Compound	Symmetry	System	Functional	Remark	Theoretical energy gap [eV]	experiment
Sn2TiS3Se3	P3m1, no. 156	at 2 GPa	rVV10	doubtful: the gap is so narrow that the bands may be crossed or inverted	0.1	-
ReNiB2	Amm2, no. 38	-	DFT (PBEsol)	-	0.0	-
In4AlSb5	I-4, no. 82	-	DD-r2SCANH	-	0.7	-
YLuV2O8	I-4, no. 82	-	DD-RSH-CAM	-	5.5	-
NbCoSi	F-43m, no. 216	+3% axial strain in the [111] direction	DFT-LDA	-	0.8	-
Ra2YMoO6	Fm-3m, no. 225	+1.5% biaxial strain in (001), no Poisson relaxation	r2SCAN meta-GGA	-	0.0	-
YZrZn4	F-43m, no. 216	in the YZrAl4 lattice	AM05	-	0.0	-
V2NbCN2	Imm2	-	r2SCAN+SOC	-	0.0	-
W4C2SiGe	P-6m2, no. 187	-	DFT (PBEsol)	-	0.0	-
YP5 (yttrium pentaphosphide)	P21/m, no. 11	-1.6% axial strain in the [010] direction	HSE06 hybrid DFT	-	0.7	-
InAl3N3P	Pm, no. 6	-	optB86b-vdW	-	0.0	-
RbK4AuP2	R-3m, no. 166	-	HISS	-	2.1	-
Mg2GeO4 (magnesium orthogermanate)	Fd-3m, no. 227	-1.5% axial strain in the [001] direction	HSE06 hybrid DFT	-	5.3	Mg2GeO4 (spinel, Fd-3m): optical gap 5.1 eV (film, spectroscopic ellipsometry)
CaNb2O6 (calcium metaniobate)	C2/m, no. 12	in the CaV2O6 lattice	GW (G0W0@r2SCAN)	-	6.2	-
B2PSb	R3m, no. 160	-	DFT (PBEsol)	-	0.2	-
ZrTiGe	P4/nmm, no. 129	-	HSE06 hybrid DFT	-	0.0	-